bare ruthenium(0001), reaction Al(iBu)3 → C12H26Al* + H* (by C-H scission; Al(iBu)3 = triisobutylaluminium), 1.57 nm² cell / r2SCAN+rVV10 (remark: not checked against measurements) / reaction energy from the separated reactants to the adsorbed products, with the surface annealed: -3.63 eV
the reaction CH3* → CH2* + H* on Mo(110) precovered with 5.3 CH3 per nm², 1.12 nm² cell / r2SCAN+rVV10//rev-vdW-DF2 (remark: not checked against measurements; the layer rearranges into a higher form than its reference, and a lower one may exist) / reaction energy at infinite separation of the adsorbed species: -0.63 eV